DFT results

* Co1 Ge2 Mg1 in Cmcm, No. 63: r²SCAN modulus of rigidity (G) 60.8 GPa, modulus of elasticity in tension 153 GPa, lateral contraction ratio ν 0.26, density ρ 6.30 g/cm³, bulk modulus under hydrostatic loading 105 GPa, universal anisotropy index A^U 0.50
* Ir2 La3 in R-3c, No. 167: r²SCAN absorption cross section per particle volume (C_abs/V) for a small sphere immersed in water, 400 to 700 nm 12 μm²/μm³, absorption cross section per particle volume (C_abs/V) for a small sphere immersed in water, 700 to 1350 nm 6.8 μm²/μm³
* Ni14GaAl in P4/mmm: r²SCAN heat of formation -0.2 eV atom⁻¹
* LaAc2P3 in Immm: r2SCAN+rVV10 E(VB) − E(VB−1) 0.00 eV
* Ca1 Cu1 O7 V2 in P2/c, No. 13: r²SCAN electron effective mass 16.00 m0
* Cr1 S6 Ti3 in P-31c, No. 163: r²SCAN DOS at the Fermi level 0.42 per eV per atom
* Ni3PtGa3Al in R3: r²SCAN shortest Ni–Ga bond length 2.40 Å, shortest Ni–Al bond length 2.43 Å, shortest Pt–Al bond length 2.48 Å
* Cs1 Li1 P2 S8 U1 in R-3c, No. 167: r2SCAN+rVV10 number of electrons in occupied 5p states per Cs atom 6.0, centroid of the occupied Cs 5p PDOS (E_VBM = 0) -8.37 eV, number of electrons in occupied 6d states per U atom 2.3, number of electrons in occupied 5f states per U atom 2.8, centroid of the occupied U 5f PDOS (E_VBM = 0) -0.56 eV, number of electrons in occupied 3p states per P atom 2.8